Calculated properties

At the SevenNet-l3i5+D3(BJ) (machine-learned potential) level, Ba<sub>2</sub>PbF<sub>6</sub> (Immm, no. 71) shows a G<sub>Hill</sub> of 23.73 GPa, a VRH-averaged elastic modulus E of 63.17 GPa, a ν<sub>VRH</sub> of 0.331, a polycrystalline longitudinal elastic wave velocity v<sub>l</sub> of 4.067 km s⁻¹, a transverse sound velocity v<sub>t</sub> of the polycrystalline aggregate of 2.044 km s⁻¹ and an elastic-constant Debye temperature T<sub>D</sub> of 254.2 K. At the SevenNet-l3i5 (machine-learned potential) level, TaNb<sub>3</sub>N<sub>4</sub> (Cmm2, no. 35) shows a G<sub>Hill</sub> of 184.8 GPa, a VRH-averaged elastic modulus E of 468.5 GPa, a ν<sub>VRH</sub> of 0.267, a polycrystalline longitudinal elastic wave velocity v<sub>l</sub> of 7.758 km s⁻¹, a transverse sound velocity v<sub>t</sub> of the polycrystalline aggregate of 4.372 km s⁻¹ and an elastic-constant Debye temperature T<sub>D</sub> of 649.7 K.